Calculated properties

Q: What does PBEsol+DMFT give for Co3 Ni4 W1 [I4/mmm]?
A: The largest persistent d-electron local moment in the paramagnet is 1.050 μB, the largest instantaneous d-shell moment m_inst is 1.680 μB and the m*/m_band is 2.471.

Task: estimate the HSE06 hybrid DFT result for Nb8Co4SnSb3 [Cm] (-3.6% biaxial strain in the (100) plane).
Answer: mean atomic volume 16.8 Å³ per atom

Task: estimate the DFT (PBEsol) result for BaSrS2O8 [P-3m1] (remark: without LO-TO splitting).
Answer: highest-frequency Γ mode without LO–TO splitting 1142 1/cm

Task: estimate the DD-PBE0 result for Sr2TeCl2 [R-3m] (on the lattice of Sr2TeBr2).
Answer: calculated Eg 4.75 eV